PBEsol run on ε-TiH2 [I4/mmm], at 6 GPa finished: electronic density of states near the Fermi level (within about 0.2 eV) = 0.331 states/eV per atom, modulus of rigidity (Hill average) = 32.56 GPa, Young's modulus (Voigt–Reuss–Hill average) = 91.92 GPa, elastic stiffness constant C11 = 276.8 GPa, elastic stiffness constant C12 = 125.1 GPa, elastic stiffness constant C13 = 145.0 GPa
LDA run on Ti2In [#139] finished: electronic density of states near the Fermi level (within about 0.2 eV) = 1.136 states/eV per atom, mean magnitude of the group velocity on the Fermi surface = 2.607 10⁵ m/s